Simulation summary

Calculations on In2CO (P3m1, No. 156) with DFT-PBE yield a calculated energy gap of 0.00 eV.
With r2SCAN+rVV10, we obtain for a 2D slab of PbAs2Se2Te2 (R-3m, No. 166) (1 layer thick) a calculated energy gap of 0.81 eV.
Calculations on aluminium with AM05 yield a DOS within ~0.4 eV of EF of 0.413 states/eV per atom.
With DFT-PBEsol, we obtain for a neutral O interstitial in AuCu3-type ScIn3 (Pm-3m) (32-atom cell) a largest displacement of a host atom of 0.206 Å.
Calculations on the HfSnS4(110) surface (Imma, No. 74) (7.7-Å-thick slab) with DFT-PBE (remark: doubtful: it includes the strain energy of another functional's geometry) yield a surface energy γ of 0.36 J m⁻².
Experimentally, TiC (Fm-3m) has a mean surface energy of 1.19 J/m² (polycrystal). Calculations on the rock salt titanium(IV) carbide(001) surface (Fm-3m, No. 225) (6.4-Å-thick slab) with DFT-PBEsol yield a surface energy γ of 1.93 J m⁻².
With DFT-r2SCAN, we obtain for neutral V_W (next to 2 Mo and 6 W) in W6Mo (C2/m, No. 12) (28-atom simulation cell) an average nearest-neighbor outward relaxation at the defect site of -0.022 Å and a largest displacement of a host atom of 0.037 Å.
With PW91, we obtain for the ordered Sn0.5Ge0.5O2(010) surface (Cmmm, No. 65) (10.0-Å-thick slab) (remark: doubtful: it includes the strain energy of another functional's geometry) a surface energy γ of 1.02 J m⁻².